{"formula": "TiPt3Cu2", "sg": "P2/m", "xc": "PET-OMAD-S (machine-learned potential)", "volume [Å³/atom]": 13.7}
{"formula": "TaRuAu", "sg": "I4mm", "case": "(1 1 0) facet, film 4.7 angstroms in thickness", "xc": "r2SCAN meta-GGA", "mean distance to the nearest neighbour [Å]": 2.508, "distance between the film's outermost nuclei [Å]": 2.595, "shortest distance between two atoms [Å]": 2.367}
{"formula": "Y3Fe2Ge7", "sg": "P2/m", "case": "neutral vacancy on the germanium sublattice (site 2 of 4), periodic cell with 24 atoms", "xc": "HSE06 hybrid DFT", "density of states within about 0.4 eV of the Fermi level [states/eV per atom]": 0.364, "spin polarisation near the Fermi level [%]": -11.63, "net spin moment of the cell [μB]": 9.724, "largest spin moment on one atom [μB]": 2.665}
{"formula": "Be2HgZnS4", "sg": "Cm", "xc": "GGA-PBEsol", "lowest optical phonon at the zone centre (negative if imaginary) [cm⁻¹]": 37.62}
{"formula": "Ca2AgAl7", "sg": "P4mm", "case": "neutral vacancy on the silver sublattice, periodic cell with 40 atoms", "xc": "r2SCAN meta-GGA", "density of states within about 0.4 eV of the Fermi level [states/eV per atom]": 0.253}
{"formula": "ordered Sn0.2Ge0.6Si0.2", "sg": "Cm", "case": "aluminum at the germanium position (site 4 of 6), substitution level 1/18", "xc": "GGA-PBEsol", "remark": "doubtful", "substitution energy [eV]": 0.16}
{"formula": "TiNbAl2", "sg": "I-4m2", "case": "Si substituting for Al (site 1 of 2), 1 in 18", "xc": "DFT-LDA", "density of states within about 0.4 eV of the Fermi level [states/eV per atom]": 0.677}
{"formula": "Mg4AgGa5", "sg": "P4/mmm", "case": "(1 0 1) facet, film 11.9 angstroms in thickness", "xc": "HSE06 hybrid DFT", "remark": "doubtful: the cells may differ in a second way, such as a distortion that only some of them made, so their differences needn't come from the stated change", "work function [eV]": 3.72}
{"formula": "Ca2RuGa3", "sg": "P63/mmc", "xc": "GGA-PBEsol", "elastic constant C33 [GPa]": 177.7, "elastic constant C44 [GPa]": 56.20, "Poisson's ratio (Hill average)": 0.239, "longitudinal speed of sound in a polycrystal [km/s]": 4.934, "transverse speed of sound in a polycrystal [km/s]": 2.889, "elastic Debye temperature [K]": 359.4}
{"formula": "Mn2Fe3Ni2", "sg": "C2/m", "xc": "DFT-LDA", "remark": "not the ground state; doubtful: it includes the strain energy of another functional's geometry", "formation energy [eV/atom]": -0.01}
{"formula": "SrYAuSe3", "sg": "P21/m", "xc": "r2SCAN meta-GGA", "hole mass (harmonic mean over directions) [m_e]": 0.471}
{"formula": "ordered Ta0.6Nb0.4N", "sg": "P-6m2", "case": "neutral tantalum-on-niobium antisite, 40-atom simulation cell, with respect to the elemental phases", "xc": "r2SCAN meta-GGA", "formation energy [eV]": -0.01}